| formula | symmetry | theory | result |
|---|---|---|---|
| Ag2HgGeS4 | Pc | r²SCAN | bulk modulus 57 GPa |
| Ta₃SiTe₆ | Pnma | r²SCAN | volume 27 Å³ per atom |